Task: estimate the HSE06 (partly with r²SCAN force constants) + T-matrix and Boltzmann transport result for the Fe_Si defect in 4H-silicon carbide (4H polytype, hexagonal (h) Si site, charge +1, 1 unpaired electron, no free-carrier scattering, averaged over directions) (remark: the same calculation in r2SCAN missed its lab check on dopants that give free carriers; the defect's scattering is probably a little low; leaves out scattering by the defect's spin or reorientation; from a small supercell, whose images affect the defect strongly).
Answer: threshold defect concentration (10% decrease in lattice thermal conductivity κ_lat, 300 K) 4.9e+18 cm^-3 and threshold defect concentration (50% decrease in lattice thermal conductivity κ_lat, 300 K) 9.4e+19 cm^-3